First-principles data

According to r²SCAN, BrOSc [No. 74] (remark: doubtful: it includes the strain energy of another functional's geometry) has a formation energy per atom of -3.0 eV/atom.

According to r²SCAN, BrCl4Cs2ITh [No. 8] has a formation energy per atom of -2.3 eV/atom.

At the HSE06 level, As4B5In2P3 [No. 160] (remark: doubtful: this method may have relaxed the cell to another structure than the given one) shows a formation energy per atom of 0.0 eV/atom.

According to PBEsol, LaLuSe3 [No. 62] has a formation energy per atom of -1.9 eV/atom.

According to MACE-MPA-0 (machine-learned potential), CaAgCu [P4/nmm] has a formation energy per atom of -0.1 eV/atom.

According to r²SCAN, HfN2Zr [No. 123] has a formation energy per atom of -1.9 eV/atom.

At the PET-OMAD-S (machine-learned potential) level, NPY10 [No. 10] shows a formation energy per atom of -0.5 eV/atom.

According to PET-OMat-S (machine-learned potential), Cd7S4Te3 [R3m] has a formation energy per atom of -0.5 eV/atom.

At the r2SCAN+rVV10 level, In2ZrF6 [P-3m1] shows a formation energy per atom of -3.0 eV/atom.

At the PET-OMAD-S (machine-learned potential) level, CdRh2Sn [No. 225] shows a formation energy per atom of -0.4 eV/atom.

According to MACE-MPA-0 (machine-learned potential), AuLi2PSe4 [No. 121] has a formation energy per atom of -0.5 eV/atom.

According to PBEsol, LiS2Y [No. 141] has a formation energy per atom of -1.9 eV/atom.

According to rMS-RPBEl, Cu2ZnI4 [I-42m] (remark: doubtful: it includes the strain energy of another functional's geometry) has a formation energy per atom of -0.3 eV/atom.

At the HSE06 level, H6Mn2Sr [No. 191] shows a formation energy per atom of -0.2 eV/atom.

According to SevenNet-0 (machine-learned potential), CuGaLaNi [No. 160] has a formation energy per atom of -0.5 eV/atom.

According to HSE06, Y4ZnGe3 [P4/mmm] (remark: doubtful: it includes the strain energy of another functional's geometry) has a formation energy per atom of -0.6 eV/atom.

At the BEEF-vdW level, HfPt2S8Zr [No. 12] (remark: doubtful: it relaxed to a cell whose proportions differ from the given one's by over 8%) shows a formation energy per atom of -1.0 eV/atom.

At the LDA level, CaCo3GeSn [No. 187] (remark: doubtful: it includes the strain energy of another functional's geometry) shows a formation energy per atom of -0.3 eV/atom.

At the r²SCAN level, ScZr2MgN [P4/mmm] shows a formation energy per atom of -0.9 eV/atom.

According to PET-OMat-S (machine-learned potential), Sn3As2Se6 [P-3] has a formation energy per atom of -0.3 eV/atom.

According to LAK, Ti6InGaN2 [Fm-3m] has a formation energy per atom of -0.9 eV/atom.

At the r2SCAN+rVV10 level, CuNiSc [No. 74] shows a formation energy per atom of -0.4 eV/atom.

According to PBEsol, Rb2Sn2PSb [P3m1] has a formation energy per atom of -0.3 eV/atom.

At the BLYP level, S3SbSc [No. 161] shows a formation energy per atom of -1.2 eV/atom.

According to HSE06, C6GeSi3 [No. 8] has a formation energy per atom of 0.6 eV/atom.

At the HSE06+D3(BJ) level, TiMoReS6 [Cm] shows a formation energy per atom of -1.1 eV/atom.

At the MACE-MPA-0 (machine-learned potential) level, OScY3 [No. 221] shows a formation energy per atom of -1.2 eV/atom.

At the HSE06 level, Ag2BeSe3SnTe [No. 1] shows a formation energy per atom of -0.4 eV/atom.

According to LDA, MoSi4V [No. 12] (remark: doubtful: it includes the strain energy of another functional's geometry) has a formation energy per atom of -0.5 eV/atom.

At the r²SCAN level, F6MnTi [No. 2] shows a formation energy per atom of -3.4 eV/atom.

According to SevenNet-l3i5 (machine-learned potential), CuGeLa2 [No. 225] has a formation energy per atom of -0.5 eV/atom.

At the r²SCAN level, CdHfSb [P4/nmm] shows a formation energy per atom of -0.3 eV/atom.